Calculated properties

OsHfBa₂O₆ in Fm3̄m, neutral O monovacancy by PBEsol -> change of the net moment by a vacancy 0.08 μB
Cd₃Mg₄₅N₃₂ in R3 by HSEsol -> computed band gap with spin-orbit coupling 2.43 eV, density 3.19 g/cm³, energy above competing phases 35 meV/atom
Al₇ZnRu₅(001) slab in P4/nmm by r2SCAN -> surface energy 0.9 J/m2
CaMgSe2 in R-3m, carriers: holes by HSE06 -> hole mass in HSE06, in the lightest direction 0.41 mₑ, hole mass in HSE06, in the heaviest direction 1.04 mₑ, assured density-of-states mass of the holes in HSE06 0.66 mₑ, complexity factor of the holes in HSE06 0.9, assured complexity factor of the holes in HSE06 0.9, least vertical distance from the holes' band to the next, near its edge, in HSE06 0.01 eV
Al₃BO₆ in Pnma by r2SCAN -> volume 8 Å³/atom
monoclinic In₂Ge₂O₇ by HSE06 -> computed band gap 3.8 eV [measured: band gap 4.43 eV]
Cr₆InTe₈ in P3̄m1 by r2SCAN -> density 6.27 g/cm³, energy above competing phases 53 meV/atom, cohesive energy 3.15 eV/atom, states at Fermi level 0.30 per eV per atom
Tc₆W₄₂Si₁₁ in P4mm by r2SCAN -> volume 15 Å³/atom